## wurtzite zinc monoxide, Sb_Zn, charge +2, spin 1/2, about C3v symmetry, nucleus: Sb with 4 O at 1.99 Å, part of the defect and with the most spin
HSE06 hybrid DFT results
remark: this charge is never the stable one; the isotropic part lacks core polarization
¹²¹Sb isotropic hyperfine parameter a: 10831 MHz
b(¹²¹Sb) (hyperfine convention A∥ = a + 2b): 7.03 MHz